* trigonal BaIr<sub>2</sub>P<sub>2</sub> in P3<sub>2</sub>21, recoil-free γ-ray resonance absorption by iridium-193: r2SCAN average Mössbauer isomer shift (IS) referenced to iridium metal -0.07 mm/s
* PtScF7 in P21/c: r2SCAN energy separation between the two highest valence bands 0.00 eV
* KAgRe2O8 in C2/m: r2SCAN shifted to the HSE06 gap principal refractive index at 589 nm (axis nearly normal to the ab plane) 1.90, index of refraction along b at a wavelength of 589 nm 1.99, principal refractive index at 589 nm (4° from a) 2.00
* hexagonal Zr<sub>6</sub>CoGa<sub>2</sub> in P-62m: r2SCAN N(E<sub>F</sub>) 0.95 per eV per atom
* Sr2CrPuO6 in P-1: r2SCAN+U formation energy -3.02 eV per atom
* Sr2Ni4SnGe3 in P-4m2: r2SCAN average atomic basin volume of strontium from Bader analysis 17.4 Å3, average atomic basin volume of nickel from Bader analysis 16.0 Å3, average atomic basin volume of tin from Bader analysis 21.5 Å3, average atomic basin volume of germanium from Bader analysis 20.1 Å3
* triclinic Cs<sub>3</sub>La(N<sub>3</sub>)<sub>6</sub> in P-1: r2SCAN electron occupation of the 2p subshell per nitrogen atom 3.2, centroid of the occupied N 2p PDOS (E<sub>VBM</sub> = 0) -4.15 eV
* trigonal CaInVF<sub>6</sub> in P312: r2SCAN+U bulk modulus B 33 GPa
* NaAlF5 in C2/c: HSE06 computed minimum direct band gap 0.81 eV
* vacancy-ordered double perovskite cesium hafnium bromide: r2SCAN+rVV10 V<sub>zz</sub>(Cs) 0.00 ×10²¹ V/m², V<sub>zz</sub>(Hf) 0.00 ×10²¹ V/m², V<sub>zz</sub>(Br) 12.7 ×10²¹ V/m², η<sub>Q</sub>(Br) 0.00, magnitude of C<sub>Q</sub>(Br) 95.1 MHz, position of the highest-frequency peak in the bromine NQR spectrum 47.6 MHz
* maricite sodium iron phosphate: r2SCAN+U crystallographic density D<sub>x</sub> 3.55 g/cm³ [measured: density = 3.66 g/cm³ (maricite)]
* orthorhombic LaGaSnGe in Pmmm: r2SCAN L* value 88, redness (a*) 1, CIELAB b* (+ yellow, − blue) 4, C* 4
* cubic LaCu<sub>3</sub>Mn<sub>4</sub>O<sub>12</sub> in Im-3: HSE06 computed single-spin-channel band gap 3.23 eV
* monoclinic Ca<sub>4</sub>AuIn in P2<sub>1</sub>/m: r2SCAN V<sub>zz</sub>(In) -5.53 ×10²¹ V/m², η<sub>Q</sub>(In) 0.80, magnitude of C<sub>Q</sub>(In) 103 MHz, position of the highest-frequency peak in the indium NQR spectrum 16.3 MHz
* SrAu2 in I41/amd: r2SCAN average atomic basin volume of strontium from Bader analysis 19.5 Å3, average atomic basin volume of gold from Bader analysis 29.9 Å3
* tetragonal CaSc<sub>2</sub>Ni<sub>2</sub> in P4/mbm: r2SCAN worst-axis resistivity scaling figure of merit ρ<sub>0</sub> × λ 16.0 ×10⁻¹⁶ Ω m²
* Zr5Co2Ge in I4/mcm: r2SCAN distance between nearest cobalt atoms 2.53 angstrom, shortest Zr–Co distance 2.59 angstrom, shortest Zr–Ge distance 2.87 angstrom
* rhombohedral Sr<sub>2</sub>PI in R-3m: r2SCAN+rVV10 energy separation between the two highest valence bands 0.00 eV
* orthorhombic CaMo<sub>2</sub>O<sub>4</sub> in Cmcm: r2SCAN+U shifted to the HSE06 gap threshold energy for direct absorption of 1 per micrometer 3.06 eV, computed absorption threshold measured from the band-gap energy 0.20 eV, threshold energy for direct absorption of 10 per micrometer 3.65 eV, optical absorption coefficient for vertical transitions at a wavelength of 589 nm 0.00 per μm, ideal PCE at 0.5 μm absorber thickness (direct transitions only) 4.1 %
* tetragonal LaSnSe in I4/mmm: r2SCAN+rVV10 intensity reflection coefficient at 450 nm 37 %, intensity reflection coefficient at 550 nm 33 %, intensity reflection coefficient at 633 nm 36 %, intensity reflection coefficient at 650 nm 41 %
* Zr3TiRu4 in Pmmm: r2SCAN interband ε<sub>2</sub> averaged over 800–2500 nm 28
* cubic TiRhIrZn in F-43m: r2SCAN Ti-3d N(E<sub>F</sub>) per eV per Ti atom 0.096, Rh-4d N(E<sub>F</sub>) per eV per Rh atom 0.12, Ir-5d N(E<sub>F</sub>) per eV per Ir atom 0.11, Zn-3d N(E<sub>F</sub>) per eV per Zn atom 0.002
* tetragonal Rh<sub>9</sub>PdPt<sub>2</sub> in P4/mmm: r2SCAN saturation magnetization 0.15 T, spin polarisation at the Fermi level 7 %
* monoclinic C<sub>8</sub>H<sub>18</sub>N<sub>4</sub>O<sub>3</sub> in C2/c: r2SCAN+rVV10 shifted to the HSE06 gap principal refractive index at 589 nm (58° from a) 1.63, index of refraction along b at a wavelength of 589 nm 1.64, n at 589 nm along the indicatrix axis 32° from the crystallographic c axis 1.66